Task: estimate the LDA result for La/K co-doped perovskite BaTiO3 (1 La_Ba + 1 K_Ba per 8 f.u.) (lowest arrangement found, stress-free, space group Cm, pseudocubic axes a ≤ b ≤ c, single domain at 0 K and fixed strain) (remark: the same calculation in r2SCAN+rVV10 missed its lab check; functionals disagree over twofold along one direction; the cell is polar, so this may be a frozen ferroelectric's response).
Answer: directionally averaged static relative permittivity εr 160, static εr (E ∥ a) 173, εb(0) 173 and static εr along c 134

Q: What does PBEsol give for monoclinic (P21/c) ZrO2 with N on 3.12% of the anion sites and Cl on 3.12% of the anion sites (stress-free, Zr32O60N2Cl2 cell)?
A: The mean static relative permittivity at constant strain is 21.3, the ε_min^S (static, smallest principal value) is 17.7, the intermediate principal static dielectric constant at constant strain is 22.1 and the maximum principal static dielectric constant, strain-clamped is 24.1.

Q: What does r2SCAN+rVV10 with PBEsol's Born charges and ε∞ give for perovskite PbTiO3 with 1 Zr for Ti in 8 formula units (stress-free, space group P4mm, pseudocubic axes a ≤ b ≤ c, single domain at 0 K and fixed strain) (remark: this method missed its lab check; functionals give different forms of the perovskite cell; the cell is polar, so this may be a frozen ferroelectric's response)?
A: The directionally averaged static relative permittivity εr is 89.3, the static εr (E ∥ a) is 122, the εb(0) is 122 and the static εr along c is 24.1.

Q: What does LDA give for rutile TiO2 with 1 Bi for Ti and 1 interstitial H in 16 formula units (lowest arrangement found, stress-free, space group P1, the ideal rutile cell's axes a ≤ b, single domain at 0 K and fixed strain) (remark: the same calculation in r2SCAN+rVV10 missed its lab check; the rutile cell can't hold a distortion that may lower it; functionals disagree on how polar it is; the cell is polar, so this may be a frozen ferroelectric's response; undoped rutile TiO2 comes out much too soft)?
A: The directionally averaged static relative permittivity εr is 216, the static εr (E ∥ a) is 156, the εb(0) is 204 and the static εr along c is 287.

Task: estimate the r2SCAN+rVV10 result for cation–anion co-doped tetragonal ZrO2 (P42/nmc) with Y on 6.25% of cation sites and H on 3.12% of anion sites (stress-free, one quasi-random Zr30Y2O62H2 cell) (remark: this method missed its lab check).
Answer: mean static relative permittivity at constant strain 44.1, ε_min^S (static, smallest principal value) 19.4, intermediate principal static dielectric constant at constant strain 54.9 and maximum principal static dielectric constant, strain-clamped 57.9

Q: What does HSE06 give for Ba/W co-substituted ZrO2 (monoclinic, P21/c) with cation fractions of 3.12% and 3.12%, respectively (stress-free, one quasi-random Zr30BaWO64 cell)?
A: The mean static relative permittivity at constant strain is 22.4, the ε_min^S (static, smallest principal value) is 17.7, the intermediate principal static dielectric constant at constant strain is 22.0 and the maximum principal static dielectric constant, strain-clamped is 27.6.

Task: estimate the r²SCAN result for Ca/Mo co-doped tetragonal HfO2 (P42/nmc) with 3.12% Ca and 3.12% Mo on the cation sites (stress-free, one quasi-random Hf30CaMoO64 cell) (remark: the same calculation in r2SCAN+rVV10 missed its lab check; the tetragonal cell is distorted, and is tetragonal only on average; linear only in small fields).
Answer: mean static relative permittivity at constant strain 47.2, ε_min^S (static, smallest principal value) 20.3, intermediate principal static dielectric constant at constant strain 55.2 and maximum principal static dielectric constant, strain-clamped 66.0

Q: What does LDA give for vacancy-compensated monoclinic P21/c HfO2 (12.5 cation% La, 3.12% of O sites vacant) with the dopants in successively filled adjacent cation layers perpendicular to [010] of the polar phase (stress-free, Hf28La4O62 cell)?
A: The mean static relative permittivity at constant strain is 19.2, the ε_min^S (static, smallest principal value) is 16.8, the intermediate principal static dielectric constant at constant strain is 19.6 and the maximum principal static dielectric constant, strain-clamped is 21.2.